First-principles data

* potassium pentavanadate (P-1): Slack's formula on r²SCAN+rVV10's elastic constants lattice thermal conductivity at 300 K by Slack's formula 0.2 W/(m K)
* vanadium oxytrifluoride (I4₁/a): Slack's formula on r²SCAN's elastic constants lattice thermal conductivity at 300 K by Slack's formula 0.8 W/(m K)
* ZnMnS2 (P-4m2): Slack's formula on r²SCAN's elastic constants lattice thermal conductivity at 300 K by Slack's formula 3.9 W/(m K)
* CoAl(BO₃)₂ (P2/c): Slack's formula on r²SCAN's elastic constants lattice thermal conductivity at 300 K by Slack's formula 30.0 W/(m K)
* ScGa₃HO₅ (C2/m): Slack's formula on r²SCAN's elastic constants lattice thermal conductivity at 300 K by Slack's formula 1.6 W/(m K)
* Pd₃Pt₅Se₈ (P-4): Slack's formula on r²SCAN's elastic constants lattice thermal conductivity at 300 K by Slack's formula 1.0 W/(m K)
* LiLa2O2(AsO4) (P2/c): Slack's formula on r²SCAN's elastic constants lattice thermal conductivity at 300 K by Slack's formula 2.0 W/(m K)
* AlC₂P (P-4m2): Slack's formula on r²SCAN's elastic constants lattice thermal conductivity at 300 K by Slack's formula 165.6 W/(m K)
* Be₂GeS₄ (P-42m): Slack's formula on r²SCAN's elastic constants lattice thermal conductivity at 300 K by Slack's formula 19.6 W/(m K)
* BeGeP2 (I-42d): Slack's formula on r²SCAN's elastic constants lattice thermal conductivity at 300 K by Slack's formula 30.4 W/(m K)